- hexagonal GaMg2 in #194, (10-10) surface plane, 10.8 Å film: v2-sregTM work function φ 3.90 eV
- tetragonal Rb in #139, (001) surface plane, 16.0 Å film: DFT-PBEsol work function φ 2.13 eV [observed: Rb (Im-3m): work function = 2.1 eV (photoelectric)]
- orthorhombic NbVO4 in #35, (100) surface plane, 13.1 Å film: DFT-PBEsol work function φ 4.64 eV
- CaNiPN in P4/nmm, (100) surface, 10.9 Å film: v2-sregTM work function φ 3.37 eV